DFT results

## an extra Ta atom in amorphous Si2N2O, charge +1, mean over cells' lowest sites
r2SCAN results
remark: this method missed its lab check; a learned potential made the glass; the guest binds to a flaw of the glass in some cells
NN distance around Ta: 1.89 Å

## cubic SiC [F-43m, cubic], Ta_Si at the Si core of the Lomer edge dislocation, Burgers vector 1/2⟨110⟩, line along ⟨110⟩, glide plane (001), core structure: 5/7 ring, one defect per 12.3 Å of line
r2SCAN results
remark: the crystal between the cell's cores is strongly sheared
nearest-neighbor distance of Ta in bulk, q = +1: 2.02 Å
Löwdin atomic charge on Ta in the bulk (q = +1): 1.25 e